{"compound": "NiPt2Au9", "space_group": "C2/m", "method": "r2SCAN+SOC", "density of states N(E) averaged over approximately EF ± 0.4 eV [states/eV per atom]": 0.511}
{"compound": "Y₂Rh₃Ge", "space_group": "R3̄m", "method": "r2SCAN meta-GGA", "density of states N(E) averaged over approximately EF ± 0.4 eV [states/eV per atom]": 0.501}
{"compound": "Mn₃CuN", "space_group": "P4̄m2", "system": "lattice fixed to that of Mn₃GaN", "method": "optB88-vdW", "density of states N(E) averaged over approximately EF ± 0.4 eV [states/eV per atom]": 0.911, "largest atomic spin magnetic moment [μ_B]": 2.304, "observed": "unstrained Mn3CuN (tetragonal, P4/mmm): ordered moment 2.85 μB (for Mn, Mn I and II sites, approximate)"}
{"compound": "Ta₄TiVN₆", "space_group": "P6̄", "method": "r2SCAN+SOC", "density of states N(E) averaged over approximately EF ± 0.4 eV [states/eV per atom]": 0.167}
{"compound": "Cr₃Mo₂WB₆", "space_group": "C2", "method": "HISS", "density of states N(E) averaged over approximately EF ± 0.4 eV [states/eV per atom]": 0.330}
{"compound": "Pt₃Au₆ZnHg₂", "space_group": "Cmm2", "system": "(100) plane strained biaxially by +1%", "method": "HSEsol", "density of states N(E) averaged over approximately EF ± 0.4 eV [states/eV per atom]": 0.251, "energy relative to the unstrained structure [meV/atom]": 1.287, "average in-plane normal stress (+ tensile, − compressive) [GPa]": 1.082}
{"compound": "YCuO₃", "space_group": "R3̄c", "method": "r2SCAN meta-GGA", "density of states N(E) averaged over approximately EF ± 0.4 eV [states/eV per atom]": 0.252, "highest Γ-point phonon frequency of the simulation cell [cm⁻¹]": 629.1}
{"compound": "Ga3NSb2", "space_group": "Pmm2", "method": "r2SCAN meta-GGA", "density of states N(E) averaged over approximately EF ± 0.4 eV [states/eV per atom]": 0.166}
{"compound": "FePtNi₂", "space_group": "F222", "method": "TASK", "density of states N(E) averaged over approximately EF ± 0.4 eV [states/eV per atom]": 0.744, "spin polarization near the Fermi level [%]": -65.08, "largest atomic spin magnetic moment [μ_B]": 3.379}
{"compound": "FeAlGe", "space_group": "P4/nmm", "method": "SCAN", "density of states N(E) averaged over approximately EF ± 0.4 eV [states/eV per atom]": 0.571}
{"compound": "Sc₆AlGaN₂", "space_group": "Fm3̄m", "method": "HISS+SOC", "density of states N(E) averaged over approximately EF ± 0.4 eV [states/eV per atom]": 0.369, "mixing enthalpy with respect to Pm3̄m Sc₃GaN and Pm3̄m Sc₃AlN [meV/atom]": 0.536}
{"compound": "Sn₇Ge₃PbSi", "space_group": "P3m1", "system": "at 4.5 GPa", "method": "DFT-LDA", "density of states N(E) averaged over approximately EF ± 0.4 eV [states/eV per atom]": 0.065}
{"compound": "WSi", "space_group": "Amm2", "method": "HSE06 hybrid DFT", "density of states N(E) averaged over approximately EF ± 0.4 eV [states/eV per atom]": 0.269, "highest Γ-point phonon frequency of the simulation cell [cm⁻¹]": 446.4}
{"compound": "Hf3Rh6Zn2Ga", "space_group": "Immm", "method": "HSEsol", "density of states N(E) averaged over approximately EF ± 0.4 eV [states/eV per atom]": 0.322}
{"compound": "YCo₂SiAs", "space_group": "Fmm2", "method": "WC", "density of states N(E) averaged over approximately EF ± 0.4 eV [states/eV per atom]": 0.632, "spin polarization near the Fermi level [%]": 13.14, "largest atomic spin magnetic moment [μ_B]": 0.564}
{"compound": "Zn5Sn3Se8", "space_group": "R-3m", "method": "r2SCAN meta-GGA", "density of states N(E) averaged over approximately EF ± 0.4 eV [states/eV per atom]": 0.139}